First-principles data

We ran DFT-LDA on cubic Mn$_{2}$FeSi [Fm$\bar{3}$m, No. 225] (remark: not the ground state) and found that its electronic density of states near the Fermi level (within about 0.2 eV) is 0.854 states/eV per atom, its mean Fermi velocity ⟨v$_{F}$⟩ is 2.169 10⁵ m/s, its spin polarization around the Fermi energy is -11.22 % and its largest local spin magnetic moment μ$_{spin}$ is 1.835 μB.